{"compound": "CaLa₄Zn₅", "space_group": "P4/mmm", "system": "(110) facet, film thickness 7.8 Å", "method": "PBEsol", "density of states within about 0.2 eV of the Fermi level [states/eV per atom]": 0.924}
{"compound": "Fe₂Si₄Zr₃", "system": "slab cut parallel to the (010) plane, film thickness ~8 Å, plane indexed on the ordered lattice", "method": "PBEsol", "work function [eV]": 4.42}